At the HSE06 level, tetragonal CuGa5Te8 [#111] shows a calculated energy band gap of 1.00 eV.
At the HSE06 level, CsICl2 [Pnnm] shows a calculated energy band gap of 3.50 eV.